At the RPBE ΔSCF on r2SCAN+rVV10 geometries level, a surface N atom (bonded to 4 Ta, and to Si of the adsorbate; 0.3 Å above the adsorbate-free surface's top heavy atom) beside reacted SiCl4 (split into Si (on N) and 4 × Cl (on Ta)) on bare cubic TaN(100), distorted (coverage 0.65 per nm²) (remark: its lab check passed, but had no case like this; the thin slab distorts; the surface is metastable, as it has a lower form; the slab is probably too thin, so it may be 0.4 eV off; other products may be lower) shows a core-level N 1s binding energy (from the Fermi level, calibrated to one measured line) of 397.75 eV and a core-level N 1s binding-energy shift (relative to the substrate's own line) of -0.70 eV.